Computed values

[r²SCAN] P at an Ru site in a-Ru72B28, average over sites (remark: a learned potential made the glass): net Bader charge of P = -0.14 e, Bader volume of P = 12.4 Å3, local magnetic moment of P = 0 Bohr magnetons, NN distance around P = 2.29 Å
[r²SCAN on r²SCAN+rVV10 geometries] amorphous GeO2, one H2O molecule (remark: not checked against measurements; a learned potential made the glass; in some cells what the saddle joins is unconfirmed, or one of the path's saddles is unconfirmed, so the barrier may be too low, or a lower path may be missing, or the gas only turns or shifts at the saddle): gas permeation barrier, taken as the maximum insertion energy along the easiest path through the glass with respect to the free gas (median of 5 supercells) = 0.02 eV, migration barrier from the lowest-energy site to the highest saddle point on the most favorable path through the glass, median across 5 simulation cells = 0.76 eV
[optB88-vdW//rev-vdW-DF2] conversion of adsorbed N2H4 to 2 NH2 adsorbates on acac/Mo(110) at a surface ligand density of 2.3 nm⁻², 1.75 nm² cell, acac: acetylacetonate (remark: the same calculation in rev-vdW-DF2 missed its lab check on clean surfaces' barriers; the layer rearranges into a lower form than its reference; the layer has a lower arrangement that the search missed): reverse Ea relative to isolated adsorbed products = 2.62 eV
[r²SCAN] indium zinc oxide (amorphous, 1 In per 5 Zn), Zn atom (bonded to 4 O; 3.89 Å from the defect) at two interstitial H from a split H2 (charge 0; as one H on metal and a hydroxyl; the metals nearest to either H are Zn at 1.6 Å, Zn at 2.4 Å, Zn at 2.5 Å, In at 2.6 Å and In at 2.7 Å) (remark: such values missed their lab check; a learned potential made the glass; includes a lasting rearrangement of the glass; the sign means little, as η is near 1): C_Q(⁶⁷Zn) = 12.2 MHz, EFG tensor asymmetry = 0.91
[PBEsol on r²SCAN geometries] TaN [P-6m2], Ge on N's site, rich limits set by the pure elements or spontaneous vacancies, ignoring other compounds (remark: not checked against measurements; may not be converged with the cell's size): Ge impurity formation energy in the Ta-rich limit, referenced to bulk Ge = 4.24 eV, Ge impurity formation energy in the N-rich limit, referenced to bulk Ge = 6.91 eV
[r²SCAN on HSE06 geometries] 2H-AlN, (Hf_Al–Hf_Al) defect complex, charge +1, spin 1/2, about Cs symmetry, nucleus: Hf with 4 N at 2.03 to 2.08 Å, part of the defect and with the most spin, mean of 2 alike: spin density integrated over the atom's Voronoi cell = 0.269 electrons
[r²SCAN+rVV10] bare TiN(111) with Ti as the outermost layer, etch step CF4(g) → CF3 (on 3 Ti) + F (on 3 Ti) (CF4 breaking its C-F bond), lateral cell area of 0.93 nm² (remark: not checked against measurements; r2SCAN+rVV10's magnetism here may be an artefact): activation energy from the adsorbed state = 0.68 eV, transition state energy with respect to the separated reactants = 0.52 eV, reverse barrier = 4.37 eV, overall barrier height, max(Ej − Ei) for state j after state i = 0.68 eV
[PW6B95-D3(BJ)//ωB97X-D3(BJ)] gas-phase silylation Ru(Me-amd)2(CO)2 + SiH2Cl2 → Ru(Me-amd)(SiHCl2)(CO)2 + HMe-amd, HMe-amd: N,N'-dimethylacetamidine, Me-amd: N,N'-dimethylacetamidinate (remark: not checked against measurements; part of the path wasn't followed, so the barrier may be higher): enthalpy barrier at 298 K with respect to the free reactants on the singlet potential energy surface = 41.2 kJ/mol
[HSE06 on r²SCAN+rVV10 geometries] tetragonal (P42/nmc) ZrO2 with S on 1.56% of the anion sites, stress-free, Zr32O63S cell (remark: the same calculation in r2SCAN+rVV10 missed its lab check): energy difference from the polar Pca2_1 phase, E − E(Pca2_1) = 39.1 meV per formula unit
[HSE] ferroelectric orthorhombic HfO2, (La_Hf–La_Hf) defect complex, charge -1, spin 1/2, about C1 symmetry, nucleus: O with 2 Hf at 1.99 to 2.13 Å, 1 O at 2.25 Å and 1 La at 2.58 Å, 2.25 Å from the atom with the most spin (remark: this charge is never the stable one; the defect's images may have set the spin's place; the electron may be partly the host's own): local p-channel spin population (PAW-sphere projection) = 0.362 electrons
[r²SCAN+rVV10] W(110), with half a layer of O in threefold hollows (2×1), band of the Hf-Cl stretch of Cl bonded to Hf and W (mixed with the W-O stretch of O bonded to Hf and two W; one mode per cell) at the reacting site after the step HfCl4 → HfCl3* + Cl*, 1.1 nm² cell (remark: the product may have lower forms): average interatomic distance in the bonds that stretch = 2.440 Å, longitudinal interatomic force constant (Cartesian IFC) of the bond = 7.7 eV/Å², weight of the assigned motion in the band = 61 %
[dielectric-dependent r²SCAN hybrid on r²SCAN geometries] Si [Fd-3m], Mn on Si's site at the 90° Shockley partial, Burgers vector 1/6⟨112⟩, line along ⟨110⟩, glide plane (111), core structure: glide set, with the single-period reconstruction, one defect per 15.4 Å of line (remark: the same calculation in r2SCAN missed its lab check): binding energy to the dislocation in charge state 0 (positive = attractive) = 1.48 eV